the reaction RhF6* → RhF5* + F* on Si-terminated MnP-type RhSi(011) (axes b < a < c) precovered with 7.6 CH3 per nm², 1.58 nm² cell by optB88-vdW//rev-vdW-DF2 (remark: the same calculation in rev-vdW-DF2 missed its lab check on clean surfaces' barriers; the layer rearranges into a higher form than its reference, and a lower one may exist; the search may have missed a lower arrangement of the layer) → activation barrier relative to the adsorbed reactant 0.28 eV, ΔE$_{a}$,app (covered − clean), with gas-phase reference states 1.71 eV
protonolysis reaction PtF$_{6}$(g) + HCOOH(g) → Pt(HCOO)F$_{5}$(g) + HF(g) by ωB97M-V//ωB97X-D3(BJ) (remark: this method missed its lab check on transition metals' reaction enthalpies; strong spin-orbit coupling is left out) → enthalpy change of the reaction at 298 K -99.0 kJ/mol, reaction Gibbs free energy (T = 100 °C, p = 1 bar) -97.7 kJ/mol, reaction Gibbs free energy (T = 200 °C, p = 1 bar) -97.4 kJ/mol, reaction Gibbs free energy (T = 300 °C, p = 1 bar) -97.2 kJ/mol, reaction Gibbs free energy (T = 400 °C, p = 1 bar) -97.2 kJ/mol
4H-SiC, Be-P pair (Be$_{Si}$–P$_{Si}$), 4H polytype, charge 0, spin 1/2, on the hexagonal site of Si and the quasi-cubic site of Si, about C1 symmetry, nucleus: C with 3 Si at 1.86 Å, with the most spin by HSE06 hybrid DFT → A(¹³C) principal value (smallest in magnitude) 18.2 MHz, ¹³C hyperfine principal value A$_{2}$ (intermediate in magnitude) 18.3 MHz, ¹³C hyperfine tensor eigenvalue with the largest absolute value 174 MHz, core spin-polarisation contribution to the ¹³C Fermi contact term -59.5 MHz
OH-terminated amorphous InGaZnO$_{4}$ (6.9 OH nm⁻²), band of the O-H stretch of OH bonded to Ga (one mode per cell) at the reacting site before the step O-H* + TiCl4 → O-TiCl3* + HCl, cell area 1.2 nm² by r2SCAN+rVV10 (remark: not checked against measurements; one small patch, and a learned potential made the glass) → integrated IR absorption intensity per cell, polarised along the surface normal 7.9 km/mol
quartz (SiO$_{2}$) [No. 154], Ga-Zr pair (Ga$_{Si}$–Zr$_{Si}$), N↑ − N↓ equivalent to 1 μB at q = 0 and 0 μB at q = -1 by DD-r2SCAN (remark: the pair isn't bound at some charges; such values missed their lab check) → E(q = 0, R$_{eq}$ of q = -1) − E(q = 0, R$_{eq}$ of q = 0) 1.64 eV, Huang–Rhys factor S for relaxation in charge state 0 from the geometry of charge state -1 57, effective phonon energy ħΩ in charge state 0, along the 0/-1 configuration coordinate 24 meV, E(q = -1, R$_{eq}$ of q = 0) − E(q = -1, R$_{eq}$ of q = -1) 1.78 eV, Huang–Rhys factor S for relaxation in charge state -1 from the geometry of charge state 0 55, effective phonon energy ħΩ in charge state -1, along the 0/-1 configuration coordinate 28 meV
β-Si$_{3}$N$_{4}$(0001) terminated with 6.0 NH$_{2}$ and 6.0 NH groups per nm², reaction Si-N-H* + AlCl3 → Si-N-AlCl2* + HCl (next cycle's ligand exchange; following N-H* + SiCl4 → N-SiCl3* + HCl and then N-SiCl3* + NH3 → N-SiCl2(NH2)* + HCl and then N-SiCl2(NH2)* + NH3 → N-SiCl(NH2)2* + HCl and then N-SiCl(NH2)2* + NH3 → N-Si(NH2)3* + HCl; the grafted Si is bonded to one NH of the surface), 1.50 nm² supercell by rev-vdW-DF2//r2SCAN+rVV10 (remark: r2SCAN+rVV10 missed its lab check on barriers) → energy barrier relative to the adsorbed reactants 0.83 eV, TS energy relative to isolated reactants -1.49 eV, transition-state energy relative to the adsorbed products 0.09 eV, overall energy barrier including desorption (largest rise from any state to a subsequent one) 1.11 eV
interstitially incorporated Ag in H-containing amorphous SiBCN (8% H), mean of per-cell minimum-energy sites by PBEsol on r2SCAN geometries (remark: not checked against measurements; the glass is a bond-switching model; the guest binds to a flaw of the glass in some cells; a charge between them is left out, as it didn't stay on the guest) → (−/+) charge transition level above the VBM 1.03 eV
ZnSe, Li-Li pair (Li$_{Zn}$–Li$_{Zn}$), charge 0, Cs symmetry, atom: the defect's Li with the longer distance to its nearest Se, with 3 Se as neighbours by r2SCAN meta-GGA → highest local vibrational mode (LVM) frequency with only this atom allowed to move 414 cm-1, Einstein-oscillator wavenumber ν̃_E for one atom vibrating along its second-stiffest axis in an otherwise rigid lattice 393 cm-1, Einstein wavenumber along the softest principal axis (all other atoms fixed) 192 cm-1
(2×1) Si$_{0.5}$Ge$_{0.5}$(100) with one hydrogen atom chemisorbed on each atom of the surface dimers, etch step (*Ge)(*GeH)(*Si)SiH → the surface without it + SiH2(g) (SiH2 leaving, with its neighbour's H), at the Si that starts bonded to H at 1.49, Si at 2.36, Ge at 2.40 and Ge at 2.45 Å, whose 2.40 Å bond breaks, whose 2.36 Å bond breaks, whose 2.45 Å bond breaks, 1.22 nm² cell by r2SCAN+rVV10 (remark: one random arrangement of the alloy; the saddle covers only part of the step) → ΔE$_{ZPE}$‡ -0.06 eV
Cl-covered Ta(110) at a coverage of 13.0 Cl atoms/nm², starting from the clean surface, reaction HCl(g) → Cl(surface) + 1/2 H2(g), 0.92 nm² surface cell by r2SCAN+rVV10 (remark: this method missed its lab check) → mean ΔE$_{rxn}$ from zero up to this coverage -1.97 eV
HfB2 [P6/mmm], Al migration by the vacancy mechanism, on Hf's site, paired with a vacancy of Hf by optB86b-vdW on r2SCAN geometries (remark: not checked against measurements; may not be converged with the cell's size) → E$_{b}$(solute–vacancy), with E$_{b}$ > 0 for attraction -0.01 eV
a-Ga-Zn-O (cation ratio Ga:Zn = 1:5), O atom (bonded to 4 Zn; 2.97 Å from the defect) at interstitial H (charge -1; as a hydroxyl; nearest metals Zn at 2.4 Å, Ga at 2.4 Å, Zn at 2.5 Å, Zn at 2.7 Å and Zn at 2.7 Å) by r2SCAN meta-GGA (remark: such values missed their lab check; a learned potential made the glass; metals trap two of the electrons, and in HSE06 such forms are almost never as stable as charge +1; includes a lasting rearrangement of the glass) → ¹⁷O quadrupolar coupling constant C_Q 3.12 MHz, η$_{Q}$ 0.35